Computed values

Pb4SeS2 [C2/m] / HSE06 / density of states within about 0.4 eV of the Fermi level: 0.314 states/eV per atom / energy of mixing from Pb4S3 and Pb4Se3 in the R-3m structure: 1.228 meV/atom
half-Heusler TiPtGe [F-43m], substitutional ruthenium impurity at the germanium site, sublattice concentration 1/8 / HSE06 (remark: doubtful: it includes the strain energy of another functional's geometry) / substitution energy: 4.1 eV